{"compound": "gaseous CuI", "system": "10 Pa in N2 diluent (100 Pa)", "method": "unimolecular rate theory on ωB97M(2)//PBE0-D3(BJ)", "remark": "the same calculation in ωB97M-V missed its lab check on main-group rates; the vapour is mostly oligomers, which may decompose faster; faster routes may be missing", "log10(k_max / s⁻¹) for total one-step unimolecular decomposition via monomers at 100 °C, with k_max an upper bound": -50.3, "log10(k_max / s⁻¹) for total one-step unimolecular decomposition via monomers at 200 °C, with k_max an upper bound": -36.5, "log10(k_max / s⁻¹) for total one-step unimolecular decomposition via monomers at 300 °C, with k_max an upper bound": -27.6, "log10(k_max / s⁻¹) for total one-step unimolecular decomposition via monomers at 400 °C, with k_max an upper bound": -21.3}
{"compound": "S-decorated O vacancy near the interface of amorphous Al2O3 on amorphous InGa3Zn2O8", "system": "0.3 Å from interface 1 on the amorphous InGa3Zn2O8 side", "method": "TASK", "remark": "one site in one model; shallow levels aren't counted; includes a wider rearrangement of the stack", "q(EF = E_VBM), a-InGa3Zn2O8 [e]": 4, "defect charge state with the Fermi level at the conduction band edge of amorphous InGa3Zn2O8 [e]": 0.00}
{"compound": "Mg-Si co-doped wurtzite GaN with 16.7% Mg and 16.7% Si on the cation sites", "system": "film orientation (0001), -2% biaxial strain, single quasi-random Ga32Mg8Si8N48 supercell, mono-domain", "method": "r2SCAN+rVV10", "remark": "this method missed its lab check", "clamped-film piezoelectric coefficient d33,f along the film normal [pm/V]": 1.58}
{"compound": "Cu vacancy in the (111) surface of fcc Cu", "system": "bulk-terminated surface", "method": "r2SCAN", "remark": "this method missed its lab check on pure metals' adatoms", "Em [eV]": 0.74, "activation energy of diffusion, formation plus migration [eV]": 1.61}